Calculated properties

We ran HSE06 ΔSCF on r2SCAN+rVV10 geometries on a surface Hf atom (bonded to 5 O and F, and to C of the adsorbate; 3.3 Å below the adsorbate-free surface's top heavy atom) beside intact adsorbed GaMe3 on amorphous HfO2 surface at a coverage of 6.7 F atoms per nm² (coverage 0.84 per nm²) (remark: its lab check passed, but had no case like this; one small patch, and a learned potential made the glass; the surface is metastable, as it has a lower form; its calibration, in a metal, may not carry over; less sure for a transition metal in a compound) and found that its Hf 4f7/2 core ionization energy (relative to the vacuum level of the surface with no adsorbate, calibrated using one experimental peak) is 22.71 eV.
When a C atom (in C2H5; bonded to 2 H and C, and to Pd of the surface; one of 2 alike) of reacted GaEt3 (split into C2H5Ga (on Pd) and 2 × C2H5 (on Pd)) on bare Pd(111) slab (coverage 0.95 per nm²) is calculated with r2SCAN ΔSCF on r2SCAN+rVV10 geometries (remark: its lab check passed, but had no case like this; other products may be lower), the binding energy of the C 1s photoemission line (zero at the Fermi level, calibrated using one measured line) is 283.17 eV.
When a Mg–Y defect pair (Mg_Al–Y_Al) in α-Al2O3 (charge 0, spin 1/2, about C1 symmetry, nucleus: Al with 6 O at 1.85 to 1.96 Å, 1.96 Å from the atom with the most spin) is calculated with r2SCAN on HSE06 geometries, the ²⁷Al nuclear quadrupole coupling constant (NQCC) is 4.43 MHz and the integrated spin magnetization in the atom's Voronoi volume is 0.000 electrons.
We ran rev-vdW-DF2 on a single Nb adatom on bare AlN(10-10) (remark: the same calculation in r2SCAN+rVV10 missed its lab check on metal adatoms; functionals disagree on its spin) and found that its energy change on adsorbing an isolated atom on the surface (negative if bound) is -4.178 eV.
We ran transition-state theory on r2SCAN+rVV10 on a Pd monomer on Pt(111) (remark: this method missed its lab check on barriers; the program warned about an electronic state) and found that its site-to-site jump frequency per path along the easiest direction at 25 °C is 1.2e+08 s⁻¹, its site-to-site jump frequency per path along the easiest direction at 100 °C is 8.7e+08 s⁻¹, its site-to-site jump frequency per path along the easiest direction at 250 °C is 8.4e+09 s⁻¹ and its site-to-site jump frequency per path along the easiest direction at 400 °C is 3e+10 s⁻¹.
We ran DFT-r2SCAN on an O atom (bonded to 1 In, 1 Ga and 1 Zn; 3.94 Å from the defect) at an O vacancy (charge 0; the missing O was bonded to 1 In and 2 Ga; nearest metals Ga at 1.7 Å, Ga at 1.8 Å, In at 2.6 Å, In at 3.2 Å and Zn at 3.5 Å) in amorphous In-Ga-Zn oxide (In:Ga:Zn = 2:3:1) (remark: such values missed their lab check; a learned potential made the glass) and found that its C_Q (e²qQ/h) of ¹⁷O is -3.95 MHz and its quadrupolar asymmetry is 0.88.
We ran RPBE//rev-vdW-DF2 on the reaction CH2CHCH2* → CH2CCH2* + H* on Ni-terminated δ-Ni2Si(100) (axes b < a < c) precovered with 1.9 Cl per nm² (1.05 nm² cell) and found that its forward activation barrier from the adsorbed reactant is 1.40 eV and its TS energy shift, covered minus clean surface, gas-referenced is 0.07 eV.
When Al(N(CH3)2)2(CH3) adsorbed on Al-terminated γ-TiAl(110) is calculated with detailed balance with unit sticking on rev-vdW-DF2 (remark: this method missed its lab check on binding energies), the common logarithm of the desorption rate coefficient k_des in s⁻¹ at 300 °C is -2.2 and the common logarithm of the desorption rate coefficient k_des in s⁻¹ at 400 °C is 1.1.
We ran LAK on r2SCAN geometries on a Zn atom (bonded to 4 O at 1.90 to 2.04 Å) in amorphous gallium zinc oxide with an atomic Ga:Zn ratio of 1:2 (defect-free, quenched sample 3) (remark: such values missed their lab check; a learned potential made the glass) and found that its C_Q(⁶⁷Zn) is -14.9 MHz.
When the cleavage of CH3OH* into CH3O* and H* on the (10-15) face of ruthenium predosed with 1.2 chd per square nanometre (1.69 nm² cell, chd: 1,3-cyclohexadiene) is calculated with rev-vdW-DF2 (remark: this method missed its lab check on clean surfaces' barriers), the forward activation barrier from the adsorbed reactant is 0.55 eV and the reverse activation barrier from the separately adsorbed products is 1.45 eV.
When the etch step (*Ge)GeH2F → *GeF + GeH2(g) (GeH2 leaving) on H-terminated Ge(111) (one H per surface Ge atom) (1.25 nm² cell) is calculated with RPBE//r2SCAN+rVV10 (remark: r2SCAN+rVV10 missed its lab check on barriers; the products lie above the transition state; the saddle covers only part of the step), the activation energy is 1.55 eV and the maximum energy increase from any state to any later state along the reaction path, counting desorption is 1.74 eV.
When an As-on-N substitution (As_N) in β-Si3N4 (6h N site, charge -2, As relaxed off the site) is calculated with DFT-r2SCAN, the off-centre shift of arsenic relative to the lattice site is 0.96 Å.
When gaseous AsMe2(OiPr)⁺ (doublet, cation of: isopropoxydimethylarsine) is calculated with ωB97X-D3(BJ), the zero point energy (ZPE) is 4.725 eV.
When the Pt-H pair (Pt on Ni's site and interstitial H) in NiSi [Pnma] (MnP type structure, 96-site supercell) is calculated with RPBE on rescaled r2SCAN geometries (remark: not checked against measurements), the E_b of the most stable configuration found (E_b > 0 for attraction) is 0.025 eV.
We ran r2SCAN+rVV10 on the reaction O-H* + SiH3(NiPr2) → O-SiH3* + HNiPr2 (first ligand exchange) on Si(111), with one OH on each top Si atom (1.15 nm² cell) (remark: not checked against measurements) and found that its initial-state adsorption energy ΔE_ads (negative if energetically favourable) is -0.60 eV, its net energy change from isolated reactants to isolated products is -0.74 eV, its ΔE (separated reactants → adsorbed products, before desorption) is -1.09 eV and its energy cost of releasing the product molecule from the surface into the gas phase is 0.35 eV.
When an Ir-on-Sr substitution (Ir_Sr) in tausonite (SrTiO3) is calculated with r2SCAN with HSE06 band edges (remark: a charge may not be stable; such peaks were too low in GaN), the luminescence band maximum for radiative capture of an electron by the defect with charge +2 is 1.16 eV.
When a vanadium-on-Ti substitution in anatase TiO2 (net spin 1 μB at charge 0 and 2 μB at charge -1) is calculated with HISS + one-dimensional multiphonon theory with HSE06 coupling (remark: the carrier changes its orbital on the way; from an extrapolated curve; such values missed their lab check badly, and real capture can be far faster), the direct multiphonon electron capture cross-section at room temperature, charge state 0 is 3.2e-14 cm².
When the transition state of the gas-phase protolysis Al(CH3CH(CH3)O)(CH3)(OH) + H2O → Al(CH3CH(CH3)O)(OH)2 + CH4 (singlet path) is calculated with ωB97X-D3(BJ), the r_Al–C (breaking bond) is 2.11 Å, the MBO(Al–C) for the breaking bond is 0.69, the r_H–O (breaking bond) is 1.19 Å, the MBO(H–O) for the breaking bond is 0.49, the Al···O separation in the nascent bond is 1.86 Å and the Mayer's bond order for the nascent aluminum-oxygen bond is 0.69.
When the gas-phase protolysis AlH(CH3)2 + CH3SH → AlH(CH3S)(CH3) + CH4 is calculated with transition-state theory with Eckart tunneling on r2SCAN-D4//ωB97X-D3(BJ) (remark: the same calculation in ωB97M-V missed its lab check on rates), the log10(k_∞/cm³ molecule⁻¹ s⁻¹) at 100 °C is -13.6, the log10(k_∞/cm³ molecule⁻¹ s⁻¹) at 200 °C is -13.8, the log10(k_∞/cm³ molecule⁻¹ s⁻¹) at 300 °C is -13.8 and the log10(k_∞/cm³ molecule⁻¹ s⁻¹) at 400 °C is -13.8.
We ran optB88-vdW//rev-vdW-DF2 on the reaction Ni(iPr-dad)2(g) + 12 H2O2(g) → Ni(s) + 12 CO2(g) + 4 HCN(g) + 26 H2(g) (iPr-dad: 1,4-diisopropyl-1,4-diazabutadiene) (remark: this method missed its lab check, putting depositions too far uphill) and found that its reaction energy without zero-point or thermal corrections is -21.30 eV, its Gibbs reaction energy at 200 °C, all gases at 1 bar each is -44.25 eV, its Gibbs reaction energy at 300 °C, all gases at 1 bar each is -47.90 eV and its Gibbs reaction energy at 400 °C, all gases at 1 bar each is -51.59 eV.
When the band of the umbrella of CH3 bonded to Si (3 modes per cell) at the reacting site after the step N-H* + SiMe3(NMe2) → N-SiMe3* + HNMe2 on (10-10) surface of GaN with one NH2 group bonded to each outermost gallium and one hydrogen atom to each outermost nitrogen (1.0 nm² cell) is calculated with rev-vdW-DF2 (remark: the product may have lower forms), the intensity-weighted centroid of the harmonic frequencies is 1233 1/cm.
We ran HSE06 on r2SCAN geometries on InSb (F-43m) with Si on 3.12% of the Sb sites (4.5×10²⁰ cm⁻³) (periodic array of neutral dopants, at the undoped r2SCAN+rVV10 lattice, no spin-orbit coupling) (remark: not checked against measurements) and found that its host-core-aligned shift of the valence band maximum (VBM) with doping is 0.060 eV, its spectral weight P_Km(k) of the valence band edge state is 99 %, its Si character of the VBM is 1.5 %, its ΔE_CBM (doped minus undoped, host cores aligned) is 0.043 eV, its unfolded spectral weight of the conduction band minimum is 100 % and its CBM weight on Si is 1.3 %.
We ran transition-state theory on HSE06-D3(BJ)//r2SCAN+rVV10 with a ωB97M-V cluster correction on the etch step (*GeH)(*Si)2Si(OH) + HF(g) + HF(g) → (*GeH)(*Si)SiF(OH) + *SiH + HF(g) (HF breaking the Si-Si back bond, with a second HF as the proton's relay) on Si0.5Ge0.5(100), with OH on each dimer's Si and H on its Ge, on alternate sides of the row (at the Si that starts bonded to O at 1.66, Si at 2.35, Si at 2.36 and Ge at 2.47 Å, whose 2.35 Å bond breaks, 1.22 nm² cell) (remark: r2SCAN+rVV10 missed its lab check on barriers; one random arrangement of the alloy) and found that its log10 of the rate constant in s⁻¹ for reaction from the adsorbed state at 25 °C is -13.7, its log10 of the rate constant in s⁻¹ for reaction from the adsorbed state at 250 °C is -2.5 and its log10 of the rate constant in s⁻¹ for reaction from the adsorbed state at 600 °C is 3.5.
When the gas-phase dissociation CoMe(CO)3 → Co(CO)3 + CH3 is calculated with CCSD(T)//ωB97X-D3(BJ) (remark: not checked against measurements; some of this molecule's thresholds have a large triples correction; a ground state's spin is unsure; spin-contaminated), the bond dissociation energy at 0 K is 2.14 eV.